crystal, system, method, remark, "d(Ru_ads–Ru_surf), shortest [angstrom]", shortest bond from adsorbate C to surface Ru [angstrom], shortest bond from adsorbate O to surface Ru [angstrom], largest change in d(C–O) from the free to the adsorbed molecule [angstrom], largest change in d(Ru–C) from the free to the adsorbed molecule [angstrom], largest C-C bond length change upon adsorption [angstrom]
"tricarbonyl(2,3-dimethylbutadiene)ruthenium adsorbed on Ru(0001), with a quarter layer of O in hcp hollows (2×2)", "intact molecule, surface coverage 0.99 nm^-2", r2SCAN+rVV10, "at best metastable, as a reacted form is lower in r2SCAN+rVV10", 2.72, 2.17, 2.14, 0.095, 0.089, -0.011